Calculated properties

transition state in the aqueous cleavage of the Sn-O bond of Sn(OH)3-OSn(OH)3 (a cluster model of SnO2) by water, 3 further explicit waters, in pure water, hydrolysis; at this point: Sn-O breaks by ωB97M-V/SMD//B3LYP-D4 -> Sn–O(leaving group) Wiberg bond index 0.03, q_IAO(central Sn) 1.98 e, IAO charge on the leaving O -0.92 e
the second intermediate in the aqueous cleavage of the Sn-O bond of Sn(OH)3-OSn(OH)3 (a cluster model of SnO2) by HO2⁻ (keeping its O-O bond), 3 further explicit waters, etchant at 1 mol/L, a path on which the metal first binds the new group; at this point: with the bond whole and a new group other than water on the metal by ωB97M-V/SMD//B3LYP-D4 -> Sn–O(leaving group) Wiberg bond index 0.48, q_IAO(central Sn) 1.97 e, IAO charge on the leaving O -0.85 e
first transition state in the aqueous cleavage of the Sn-O bond of Sn(OH)3-OZn(OH)(H2O)2 (a cluster model of an oxide of In, Ga, Zn or Sn, such as IGZO or ITO) by H2O2 (keeping its O-O bond), 3 further explicit waters, etchant at 1 mol/L, a path on which the metal first binds the new group; at this point: Sn-O forms and H transfer by ωB97M-V/SMD//B3LYP-D4 -> Sn–O(leaving group) Wiberg bond index 0.50, q_IAO(central Sn) 1.95 e, IAO charge on the leaving O -0.97 e, Wiberg bond index of the forming Sn–O bond 0.05
second transition state in the aqueous cleavage of the Sn-O bond of Sn(OH)3-OSn(OH)3 (a cluster model of SnO2) by HF2⁻ with NH4⁺, 3 further explicit waters, etchant at 1 mol/L, its parts already together, a path on which the metal first binds the new group; at this point: Sn-F forms and 2 H transfers by ωB97M-V/SMD//B3LYP-D4 -> Sn–O(leaving group) Wiberg bond index 0.41, q_IAO(central Sn) 1.99 e, IAO charge on the leaving O -0.87 e, Wiberg bond index of the forming Sn–F bond 0.07
the third transition state in the aqueous cleavage of the Sn-O bond of Sn(OH)3-OSn(OH)3 (a cluster model of SnO2) by oxalic acid, 3 further explicit waters, etchant at 1 mol/L, a path on which the metal first binds the new group; at this point: Sn-O forms by ωB97M-V/SMD//B3LYP-D4 -> Sn–O(leaving group) Wiberg bond index 0.43, q_IAO(central Sn) 2.00 e, IAO charge on the leaving O -0.85 e
transition state in the aqueous cleavage of the Sn-O bond of Sn(OH)3-OSi(OH)3 (a cluster model of a silicate of Sn) by acid hydrolysis with H3O⁺, 3 further explicit waters, etchant at 1 mol/L, hydrolysis; at this point: Sn-O breaks by ωB97M-V/SMD//B3LYP-D4 -> Sn–O(leaving group) Wiberg bond index 0.06, q_IAO(central Sn) 2.00 e, IAO charge on the leaving O -0.91 e
third intermediate in the aqueous cleavage of the Sn-O bond of Sn(OH)3-OSn(OH)3 (a cluster model of SnO2) by NH2OH (by its O), 3 further explicit waters, etchant at 1 mol/L, a path on which the metal first binds the new group; at this point: with the bond whole and a new group other than water on the metal by ωB97M-V/SMD//B3LYP-D4 -> Sn–O(leaving group) Wiberg bond index 0.12, q_IAO(central Sn) 1.94 e, IAO charge on the leaving O -0.69 e
first transition state in the aqueous cleavage of the Sn-O bond of Sn(OH)3-OSn(OH)3 (a cluster model of SnO2) by HO2⁻ (keeping its O-O bond), 3 further explicit waters, etchant at 1 mol/L, a path on which the metal first binds the new group; at this point: Sn-O forms by ωB97M-V/SMD//B3LYP-D4 -> Sn–O(leaving group) Wiberg bond index 0.38, q_IAO(central Sn) 1.95 e, IAO charge on the leaving O -0.85 e, Wiberg bond index of the forming Sn–O bond 0.05
second transition state in the aqueous cleavage of the Sn-O bond of Sn(OH)3-OSn(OH)3 (a cluster model of SnO2) by HO2⁻ (keeping its O-O bond), 3 further explicit waters, etchant at 1 mol/L, a path on which the metal first binds the new group; at this point: 2 H transfers by ωB97M-V/SMD//B3LYP-D4 -> Sn–O(leaving group) Wiberg bond index 0.31, q_IAO(central Sn) 1.91 e, IAO charge on the leaving O -0.86 e
third transition state in the aqueous cleavage of the Sn-O bond of Sn(CH3)(OH)2-OSn(OH)2CH3 (a cluster model of a tin-oxo resist) by HF, 3 further explicit waters, etchant at 1 mol/L, a path on which the metal first binds the new group; at this point: 3 H transfers by ωB97M-V/SMD//B3LYP-D4 -> Sn–O(leaving group) Wiberg bond index 0.33, q_IAO(central Sn) 1.88 e, IAO charge on the leaving O -0.84 e
first transition state in the aqueous cleavage of the Sn-O bond of Sn(CH3)(OH)2-OSn(OH)2CH3 (a cluster model of a tin-oxo resist) by H2PO4⁻, 3 further explicit waters, etchant at 1 mol/L, a path on which the metal first binds the new group; at this point: Sn-O forms by ωB97M-V/SMD//B3LYP-D4 (remark: the vibrations don't confirm a saddle) -> Sn–O(leaving group) Wiberg bond index 0.64, q_IAO(central Sn) 1.85 e, IAO charge on the leaving O -1.00 e
second transition state in the aqueous cleavage of the Sn-O bond of Sn(OH)3-OGa(OH)2(H2O) (a cluster model of an oxide of In, Ga, Zn or Sn, such as IGZO or ITO) by H2O2 (keeping its O-O bond), 3 further explicit waters, etchant at 1 mol/L, a path on which the metal first binds the new group; at this point: 2 H transfers by ωB97M-V/SMD//B3LYP-D4 -> Sn–O(leaving group) Wiberg bond index 0.64, q_IAO(central Sn) 1.94 e, IAO charge on the leaving O -1.00 e
first intermediate in the aqueous cleavage of the Sn-O bond of Sn(OH)3-OSi(OH)3 (a cluster model of a silicate of Sn) by F⁻, 3 further explicit waters, etchant at 1 mol/L, a path on which the metal first binds the new group; at this point: with the bond whole and a new group other than water on the metal by ωB97M-V/SMD//B3LYP-D4 -> Sn–O(leaving group) Wiberg bond index 0.51, q_IAO(central Sn) 1.98 e, IAO charge on the leaving O -1.06 e, Wiberg index of the Sn–F bond just formed 0.44
first transition state in the aqueous cleavage of the Sn-O bond of Sn(OH)3-OGa(OH)2(H2O) (a cluster model of an oxide of In, Ga, Zn or Sn, such as IGZO or ITO) by oxalic acid, 3 further explicit waters, etchant at 1 mol/L, a path on which the metal first binds the new group; at this point: Sn-O forms by ωB97M-V/SMD//B3LYP-D4 -> Sn–O(leaving group) Wiberg bond index 0.46, q_IAO(central Sn) 2.00 e, IAO charge on the leaving O -0.83 e, Wiberg bond index of the forming Sn–O bond 0.04
first intermediate in the aqueous cleavage of the Sn-O bond of Sn(OH)3-OGa(OH)2(H2O) (a cluster model of an oxide of In, Ga, Zn or Sn, such as IGZO or ITO) by HF with H3O⁺, 3 further explicit waters, etchant at 1 mol/L, its parts already together, a path on which the metal first binds the new group; at this point: with the bond whole and a new group other than water on the metal by ωB97M-V/SMD//B3LYP-D4 -> Sn–O(leaving group) Wiberg bond index 0.40, q_IAO(central Sn) 2.04 e, IAO charge on the leaving O -0.83 e, Wiberg index of the Sn–F bond just formed 0.49
the fourth intermediate in the aqueous cleavage of the Sn-O bond of Sn(CH3)(OH)2-OSn(OH)2CH3 (a cluster model of a tin-oxo resist) by two HF, 3 further explicit waters, etchant at 1 mol/L, its parts already together, a path on which the metal first binds the new group; at this point: with the bond whole and a new group other than water on the metal by ωB97M-V/SMD//B3LYP-D4 -> Sn–O(leaving group) Wiberg bond index 0.49, q_IAO(central Sn) 1.93 e, IAO charge on the leaving O -0.84 e